DFT results

CaRh3SiGe (P-6m2)
functional: DFT (LDA)
density of states N(E) averaged over approximately EF ± 0.2 eV: 0.374 states/eV per atom